Sb2TeS2 (C2/m) was studied in r2SCAN+rVV10, where its cell volume per atom equals 28.9 Å³/atom.